Simulation summary

shorted FeCAP made of (001)-oriented Pca21 HfO2 and W(110) electrodes, 8 cation planes thick, bcc W strained to fit the film, abrupt single-domain model, polarization counted from cubic fluorite, with 1/2 O added and 1/2 H added for each outermost cation at its top interface, polarized away from the top interface; HSE06 band edges on the r2SCAN+rVV10 line-up (remark: this method missed its lab check); electron barrier height for polarization directed away from the interface 2.48 eV; electron Schottky barrier height with polarization pointing toward the interface 2.79 eV; hole Schottky barrier height with polarization pointing away from the interface 3.66 eV; p-type Schottky barrier with polarisation pointing towards the interface 3.35 eV
metal-ferroelectric-metal stack of (001)-oriented P4mm KNbO3 and V(001) electrodes at zero bias, 16 cation planes thick, ending in NbO2 below and KO above, bcc V strained to fit the film, abrupt single-domain model, polarized away from the top interface, reached by spontaneous reversal from the opposite polarity; spin-polarized r2SCAN+rVV10 on geometries relaxed without spin (remark: the same calculation in HSE06 missed its lab check; the electrode is strained by up to 5.8%; sensitive to the k-mesh; carriers spilled into the film in r2SCAN+rVV10, so barriers and fields reflect a pinned band edge, not the interface); electron barrier height for polarization directed away from the interface -0.38 eV; electron Schottky barrier height with polarization pointing toward the interface -0.23 eV; hole Schottky barrier height with polarization pointing away from the interface 2.36 eV; p-type Schottky barrier with polarisation pointing towards the interface 2.21 eV
parallel-plate capacitor of wurtzite-type AlN(0001) with both Pt(111) plates grounded, 8 cation planes thick, fcc Pt strained to fit the film, abrupt single-domain model, with 1/3 N removed for each outermost cation at its top interface, polarized toward the top interface; HSE06 band edges on the r2SCAN+rVV10 line-up (remark: this method missed its lab check; an electrode reconstructed); electron barrier height for polarization directed away from the interface 3.50 eV; electron Schottky barrier height with polarization pointing toward the interface 1.50 eV; hole Schottky barrier height with polarization pointing away from the interface 2.11 eV; p-type Schottky barrier with polarisation pointing towards the interface 4.11 eV
shorted capacitor of tetragonal (P4mm) PbTiO3 (001) on SrO-ended SrRuO3(001) and under Al(001), 17-cation-plane film with TiO2 terminations, cubic-perovskite SrRuO3 and fcc Al matched to the film in-plane lattice, sharp interfaces, single domain, P pointing toward the bottom interface after spontaneously switching from the opposite state; PBEsol on r2SCAN+rVV10 geometries (remark: the same calculation in HSE06 missed its lab check; an electrode reconstructed; carriers spilled into the film in r2SCAN+rVV10, so barriers and fields reflect a pinned band edge, not the interface); electron barrier height for polarization directed away from the interface -0.16 eV; electron Schottky barrier height with polarization pointing toward the interface -0.16 eV; hole Schottky barrier height with polarization pointing away from the interface 1.80 eV; p-type Schottky barrier with polarisation pointing towards the interface 1.81 eV
CoAl(110)/Pca2_1-Hf0.5Zr0.5O2(001)/CoAl(110) heterostructure under short-circuit boundary conditions, 8 cation planes in the ordered alloy film, lattice mismatch taken up by straining the CsCl-type CoAl, sharp-interface monodomain model, polarization relative to the cubic fluorite parent; PBEsol with a finer k-mesh on r2SCAN+rVV10 geometries (remark: the same calculation in HSE06 missed its lab check; the electrode is strained by up to 6.9%; sensitive to spin); electron barrier height for polarization directed away from the interface 1.05 eV; electron Schottky barrier height with polarization pointing toward the interface 2.15 eV; p-type Schottky barrier with polarisation pointing towards the interface 1.91 eV
shorted capacitor of tetragonal (P42/nmc) ZrO2 (100) between O-ended RuO2(100) electrodes, 8 cation planes thick, clamped to the polar phase's lattice, pseudocubic indices, fourfold axis in the plane along the polar phase's long axis, rutile RuO2 strained to fit the film, single domain; r2SCAN+rVV10 (remark: the same calculation in HSE06 missed its lab check; an electrode reconstructed; an interface reacted; sensitive to spin); interfacial E_C − E_F (top and bottom average) 2.70 eV; two-interface average hole barrier Φ_h 1.91 eV
a shorted capacitor of polar (Pca21) ZrO2 (001) between Ti-ended TiN(111) electrodes, 8 cation planes thick, rock-salt TiN strained to fit the film, abrupt single-domain model, polarization counted from cubic fluorite, with 1/2 F added for each outermost cation at its top interface, polarized away from the top interface; LDA on r2SCAN+rVV10 geometries (remark: the same calculation in HSE06 missed its lab check; a band edge is near the Fermi level in r2SCAN+rVV10, so carriers may spill into the film; electrons in the film probably pin an interface's barrier); electron barrier height for polarization directed away from the interface 0.61 eV; electron Schottky barrier height with polarization pointing toward the interface 0.26 eV; hole Schottky barrier height with polarization pointing away from the interface 3.22 eV; p-type Schottky barrier with polarisation pointing towards the interface 3.57 eV
metal-ferroelectric-metal stack of (001)-oriented P4mm PbZr0.5Ti0.5O3 and Ir(001) electrodes at zero bias, 16 cation planes thick, ending in (Zr,Ti)O2 below and PbO above, ordered alloy, fcc Ir strained to fit the film, abrupt single-domain model, polarized away from the top interface; r2SCAN+rVV10 (remark: the same calculation in HSE06 missed its lab check; a band edge is near the Fermi level in r2SCAN+rVV10, so carriers may spill into the film); electron barrier height for polarization directed away from the interface 1.48 eV; electron Schottky barrier height with polarization pointing toward the interface 0.25 eV; hole Schottky barrier height with polarization pointing away from the interface 1.33 eV; p-type Schottky barrier with polarisation pointing towards the interface 2.57 eV
shorted FeCAP made of (111)-oriented Pca21 Hf0.5Zr0.5O2 and Ru(0001) electrodes, 6 cation planes thick, ordered alloy, hcp Ru strained to fit the film, abrupt single-domain model, polarization counted from cubic fluorite, with Hf in place of all the outermost cations at its top interface, polarized away from the top interface; TASK on r2SCAN+rVV10 geometries (remark: the same calculation in HSE06 missed its lab check); electron barrier height for polarization directed away from the interface 2.11 eV; electron Schottky barrier height with polarization pointing toward the interface 2.41 eV; hole Schottky barrier height with polarization pointing away from the interface 3.21 eV; p-type Schottky barrier with polarisation pointing towards the interface 2.91 eV
shorted parallel-plate capacitor made of (0001)-oriented WZ Zn0.67Mg0.33O and (111)-oriented, nitrogen-terminated VN electrodes, 8 cation layers, ordered alloy whose minority cations form zigzag chains, rocksalt VN pseudomorphic to the film, single ferroelectric domain, abrupt junctions; HSE06 band edges on the r2SCAN+rVV10 line-up (remark: this method missed its lab check; an electrode reconstructed); electron barrier height for polarization directed away from the interface 0.74 eV; electron Schottky barrier height with polarization pointing toward the interface 1.23 eV; hole Schottky barrier height with polarization pointing away from the interface 2.71 eV; p-type Schottky barrier with polarisation pointing towards the interface 2.22 eV
shorted FeCAP made of (001)-oriented Pca21 ZrO2 and Mo(110) electrodes, 8 cation planes thick, bcc Mo strained to fit the film, abrupt single-domain model, polarization counted from cubic fluorite, with 1/2 N added for each outermost cation at its top interface, polarized toward the top interface; PBEsol with a finer k-mesh on r2SCAN+rVV10 geometries (remark: the same calculation in HSE06 missed its lab check); electron barrier height for polarization directed away from the interface 1.15 eV; electron Schottky barrier height with polarization pointing toward the interface 0.69 eV; hole Schottky barrier height with polarization pointing away from the interface 2.72 eV; p-type Schottky barrier with polarisation pointing towards the interface 3.17 eV
shorted FeCAP made of (001)-oriented Pca21 Hf0.5Zr0.5O2 and (111)-oriented, titanium-terminated TiN electrodes, 8 cation planes thick, ordered alloy, rock-salt TiN strained to fit the film, abrupt single-domain model, polarization counted from cubic fluorite, with W in place of all the outermost cations and 1 O added for each outermost cation at its top interface, polarized away from the top interface; HSE06 band edges on the r2SCAN+rVV10 line-up (remark: this method missed its lab check; the film became distorted at an interface); electron barrier height for polarization directed away from the interface 2.62 eV; electron Schottky barrier height with polarization pointing toward the interface 0.80 eV; hole Schottky barrier height with polarization pointing away from the interface 3.13 eV; p-type Schottky barrier with polarisation pointing towards the interface 4.95 eV
shorted FeCAP made of (001)-oriented Pca21 Hf0.5Zr0.5O2 and W(110) electrodes, 8 cation planes, ordered alloy, bcc W strained to fit the film, single-domain abrupt model, P vs cubic fluorite, top-interface electrode layer of Mo instead of W, P↑ toward the top; PBEsol on r2SCAN+rVV10 geometries (remark: the same calculation in HSE06 missed its lab check); electron barrier height for polarization directed away from the interface 1.27 eV; electron Schottky barrier height with polarization pointing toward the interface 1.37 eV; hole Schottky barrier height with polarization pointing away from the interface 2.79 eV; p-type Schottky barrier with polarisation pointing towards the interface 2.68 eV
parallel-plate capacitor of wurtzite-type Al0.86B0.14N(0001) with both Al(111) plates grounded, thickness 8 cation planes, cation-ordered alloy (zigzag chains of the less abundant cation), fcc-Al strained in plane to the ferroelectric, atomically sharp interfaces, monodomain; LDA on r2SCAN+rVV10 geometries (remark: the same calculation in HSE06 missed its lab check; the electrode is strained by up to 5.2%; an electrode reconstructed); electron barrier height for polarization directed away from the interface 2.33 eV; electron Schottky barrier height with polarization pointing toward the interface 2.35 eV; hole Schottky barrier height with polarization pointing away from the interface 2.24 eV; p-type Schottky barrier with polarisation pointing towards the interface 2.21 eV
shorted metal/ZnO/metal structure ((0001)-oriented wurtzite film, Zr(0001) electrodes), film 8 cation planes thick, hcp Zr electrodes strained to fit it, single polarization domain; RPBE on r2SCAN+rVV10 geometries (remark: the same calculation in HSE06 missed its lab check; an interface reacted; sensitive to the k-mesh; a band edge is near the Fermi level in r2SCAN+rVV10, so carriers may spill into the film); electron barrier height for polarization directed away from the interface -0.29 eV; electron Schottky barrier height with polarization pointing toward the interface -0.36 eV; hole Schottky barrier height with polarization pointing away from the interface 1.21 eV; p-type Schottky barrier with polarisation pointing towards the interface 1.28 eV
(0001)-oriented wurtzite Al0.67Sc0.33N sandwiched between bottom W(110) and top Al(111) in short circuit, 8 cation planes thick, ordered alloy with zigzag chains of the rarer cation, bcc W and fcc Al strained to fit the film, abrupt single-domain model, polarized toward the top interface; LDA on r2SCAN+rVV10 geometries (remark: the same calculation in HSE06 missed its lab check); electron barrier height for polarization directed away from the interface 0.65 eV; electron Schottky barrier height with polarization pointing toward the interface 0.78 eV; hole Schottky barrier height with polarization pointing away from the interface 2.11 eV; p-type Schottky barrier with polarisation pointing towards the interface 1.97 eV
RuAl(110)/wz-ZnO(0001)/RuAl(110) stack in short circuit, t_FE = 8 cation layers, RuAl (CsCl type) strained to match the FE, single domain, abrupt metal/FE interfaces; r2SCAN+rVV10 (remark: the same calculation in HSE06 missed its lab check; the electrode is strained by up to 6.2%; an electrode reconstructed; carriers spilled into the film in r2SCAN+rVV10, so barriers and fields reflect a pinned band edge, not the interface); electron barrier height for polarization directed away from the interface -1.02 eV; electron Schottky barrier height with polarization pointing toward the interface 0.21 eV; hole Schottky barrier height with polarization pointing away from the interface 2.20 eV; p-type Schottky barrier with polarisation pointing towards the interface 0.97 eV
a shorted capacitor of wurtzite Al0.67Sc0.33N (0001) between Ti-ended TiN(111) electrodes, 8 cation planes thick, ordered alloy with zigzag chains of the rarer cation, rock-salt TiN strained to fit the film, single domain, with 1/3 O added for each outermost cation at its top interface, polarized toward the top interface; LDA on r2SCAN+rVV10 geometries (remark: the same calculation in HSE06 missed its lab check; the electrode is strained by up to 5.6%); electron barrier height for polarization directed away from the interface 0.46 eV; electron Schottky barrier height with polarization pointing toward the interface 1.24 eV; hole Schottky barrier height with polarization pointing away from the interface 2.36 eV; p-type Schottky barrier with polarisation pointing towards the interface 1.58 eV
shorted capacitor of tetragonal (P4mm) PbTiO3 (001) between Ru(0001) electrodes, 11 cation planes thick, ending in TiO2, hcp Ru strained to fit the film, abrupt single-domain model; r2SCAN+rVV10 (remark: the same calculation in HSE06 missed its lab check; a band edge is near the Fermi level in r2SCAN+rVV10, so carriers may spill into the film; electrons in the film probably pin an interface's barrier); electron barrier height for polarization directed away from the interface 0.25 eV; electron Schottky barrier height with polarization pointing toward the interface 0.07 eV; hole Schottky barrier height with polarization pointing away from the interface 1.78 eV; p-type Schottky barrier with polarisation pointing towards the interface 1.97 eV
(0001)-oriented wurtzite Al0.67Sc0.33N sandwiched between bottom Mo(110) and top Al(111) in short circuit, 8 cation planes thick, ordered alloy with zigzag chains of the rarer cation, bcc Mo and fcc Al strained to fit the film, abrupt single-domain model, polarized away from the top interface; r2SCAN+rVV10 (remark: the same calculation in HSE06 missed its lab check; an electrode reconstructed); electron barrier height for polarization directed away from the interface 1.01 eV; electron Schottky barrier height with polarization pointing toward the interface 1.46 eV; hole Schottky barrier height with polarization pointing away from the interface 2.40 eV; p-type Schottky barrier with polarisation pointing towards the interface 1.95 eV
FE Hf0.5Zr0.5O2(111) (Pca2_1) between (111)-oriented iridium plates with no voltage across them, 6 cation planes thick, ordered alloy, fcc Ir strained to fit the film, abrupt single-domain model, polarization counted from cubic fluorite, with 1/2 O added and 1/2 H added for each outermost cation at its top interface, polarized toward the top interface; r2SCAN+rVV10 (remark: the same calculation in HSE06 missed its lab check); electron barrier height for polarization directed away from the interface 2.24 eV; electron Schottky barrier height with polarization pointing toward the interface 2.93 eV; hole Schottky barrier height with polarization pointing away from the interface 2.35 eV; p-type Schottky barrier with polarisation pointing towards the interface 1.66 eV
shorted FeCAP made of (001)-oriented Pca21 ZrO2 and Ti(0001) electrodes, 8-cation-layer monodomain film, sharp interfaces, hcp Ti electrodes strained to the film lattice, P referenced to cubic fluorite; TASK on r2SCAN+rVV10 geometries (remark: the same calculation in HSE06 missed its lab check; the film became distorted at an interface); electron barrier height for polarization directed away from the interface 0.93 eV; electron Schottky barrier height with polarization pointing toward the interface 0.54 eV
zero-bias (short-circuit) capacitor with Pt(110) contacts on both faces of a P42/nmc Hf0.5Zr0.5O2(100) layer, 8 cation planes thick, ordered alloy, clamped to the polar phase's lattice, pseudocubic indices, fourfold axis in the plane along the polar phase's long axis, fcc Pt strained to fit the film, abrupt single-domain model; LDA on r2SCAN+rVV10 geometries (remark: the same calculation in HSE06 missed its lab check; the electrode is strained by up to 5.7%; an electrode reconstructed); interfacial E_C − E_F (top and bottom average) 1.85 eV; two-interface average hole barrier Φ_h 2.26 eV
a shorted capacitor of wurtzite Al0.86Sc0.14N (0001) between Ta(111) electrodes, 8 cation planes thick, ordered alloy with zigzag chains of the rarer cation, bcc Ta strained to fit the film, abrupt single-domain model; TASK on r2SCAN+rVV10 geometries (remark: the same calculation in HSE06 missed its lab check; an electrode reconstructed); electron barrier height for polarization directed away from the interface 1.97 eV; electron Schottky barrier height with polarization pointing toward the interface 1.95 eV; hole Schottky barrier height with polarization pointing away from the interface 2.44 eV; p-type Schottky barrier with polarisation pointing towards the interface 2.46 eV
shorted capacitor of polar (Pca21) Hf0.5Zr0.5O2 (001) on Ti-ended TiN(111) and under Ta-ended TaN(111), 8 cation planes thick, ordered alloy, rock-salt TiN and rock-salt TaN strained to fit the film, abrupt single-domain model, polarization counted from cubic fluorite, polarized away from the top interface; HSE06 band edges on the r2SCAN+rVV10 line-up (remark: this method missed its lab check; an electrode reconstructed; the film became distorted at an interface); electron barrier height for polarization directed away from the interface 1.43 eV; electron Schottky barrier height with polarization pointing toward the interface 0.77 eV; hole Schottky barrier height with polarization pointing away from the interface 4.31 eV; p-type Schottky barrier with polarisation pointing towards the interface 4.97 eV
shorted FeCAP made of (111)-oriented Pca21 ZrO2 and Ru(0001) electrodes, 6 cation planes thick, hcp Ru strained to fit the film, abrupt single-domain model, polarization counted from cubic fluorite, with 1/2 O removed and 1/2 N added for each outermost cation at its top interface, polarized away from the top interface; PBEsol with a finer k-mesh on r2SCAN+rVV10 geometries (remark: the same calculation in HSE06 missed its lab check); electron barrier height for polarization directed away from the interface 1.32 eV; electron Schottky barrier height with polarization pointing toward the interface 1.58 eV; hole Schottky barrier height with polarization pointing away from the interface 2.49 eV; p-type Schottky barrier with polarisation pointing towards the interface 2.24 eV
shorted parallel-plate capacitor made of (0001)-oriented WZ Al0.75Y0.25N and (111)-oriented, carbon-terminated TaC electrodes, 8 cation layers, ordered alloy whose minority cations form zigzag chains, rocksalt TaC pseudomorphic to the film, single ferroelectric domain, abrupt junctions; r2SCAN+rVV10 (remark: the same calculation in HSE06 missed its lab check; the electrode is strained by up to 6.2%); electron barrier height for polarization directed away from the interface 1.19 eV; electron Schottky barrier height with polarization pointing toward the interface 2.12 eV; hole Schottky barrier height with polarization pointing away from the interface 2.10 eV; p-type Schottky barrier with polarisation pointing towards the interface 1.17 eV
shorted Hf0.5Zr0.5O2-based FeCAP (Pca21 phase, (001) orientation) with CoSi2(001) electrodes terminated by silicon, 8 cation planes thick, ordered alloy, fluorite-type CoSi2 strained to fit the film, abrupt single-domain model, polarization counted from cubic fluorite, with 1/2 O removed for each outermost cation at its top interface, polarized away from the top interface; PBEsol on r2SCAN+rVV10 geometries (remark: the same calculation in HSE06 missed its lab check; the electrode is strained by up to 5.1%); electron barrier height for polarization directed away from the interface 1.50 eV; electron Schottky barrier height with polarization pointing toward the interface 1.37 eV; hole Schottky barrier height with polarization pointing away from the interface 2.53 eV; p-type Schottky barrier with polarisation pointing towards the interface 2.66 eV
shorted parallel-plate capacitor made of (0001)-oriented WZ Zn0.67Mg0.33O and (111)-oriented, zirconium-terminated ZrN electrodes, 8 cation layers thick, ordered alloy with zigzag minority-cation chains, rock-salt ZrN strained to match the film, single domain; PBEsol on r2SCAN+rVV10 geometries (remark: the same calculation in HSE06 missed its lab check; an interface reacted; carriers spilled into the film in r2SCAN+rVV10, so barriers and fields reflect a pinned band edge, not the interface); electron barrier height for polarization directed away from the interface -0.31 eV; electron Schottky barrier height with polarization pointing toward the interface -0.90 eV; hole Schottky barrier height with polarization pointing away from the interface 1.92 eV; p-type Schottky barrier with polarisation pointing towards the interface 2.52 eV
FE Hf0.5Zr0.5O2(111) (Pca2_1) between (111)-oriented rhodium plates with no voltage across them, 6 cation planes thick, ordered alloy, fcc Rh strained to fit the film, abrupt single-domain model, polarization counted from cubic fluorite, with 1/2 O added and 1/2 H added for each outermost cation at its top interface, polarized toward the top interface; r2SCAN+rVV10 (remark: the same calculation in HSE06 missed its lab check); electron barrier height for polarization directed away from the interface 2.15 eV; electron Schottky barrier height with polarization pointing toward the interface 2.55 eV; hole Schottky barrier height with polarization pointing away from the interface 2.44 eV; p-type Schottky barrier with polarisation pointing towards the interface 2.04 eV
a shorted capacitor of tetragonal (P4mm) BaTiO3 (001) between Ag(001) electrodes, 17 cation planes thick, ending in BaO, fcc Ag strained to fit the film, abrupt single-domain model; PBEsol in Quantum ESPRESSO on r2SCAN+rVV10 geometries (remark: the same calculation in HSE06 missed its lab check; sensitive to the k-mesh); electron barrier height for polarization directed away from the interface 1.11 eV; electron Schottky barrier height with polarization pointing toward the interface 0.42 eV; hole Schottky barrier height with polarization pointing away from the interface 0.70 eV; p-type Schottky barrier with polarisation pointing towards the interface 1.39 eV
FE ZrO2(111) (Pca2_1) between (111)-oriented vanadium plates with no voltage across them, body-centred cubic V strained onto a film of 6 cation planes, atomically abrupt contacts, single-domain state, zero of polarisation at cubic fluorite; RPBE on r2SCAN+rVV10 geometries (remark: the same calculation in HSE06 missed its lab check; an electrode reconstructed); electron barrier height for polarization directed away from the interface 0.75 eV; electron Schottky barrier height with polarization pointing toward the interface 0.89 eV; hole Schottky barrier height with polarization pointing away from the interface 3.15 eV; p-type Schottky barrier with polarisation pointing towards the interface 3.01 eV